First-principles data

According to PBEsol on r2SCAN+rVV10 geometries, a freestanding ZrO2 membrane with (111) faces and 6 cation layers, derived from the monoclinic P21/c polymorph (bare, 1 Al_Zr + 1 H_i per 49 Å² cell, dopants in the surface cation layer) (remark: not checked against measurements; includes a lasting rearrangement of the host) has a solution energy (taking up corundum and H2O and giving off monoclinic ZrO2) of 0.110 eV per Al and a change on doping in the vacuum-level step (face near the dopants minus far face) of -0.40 eV.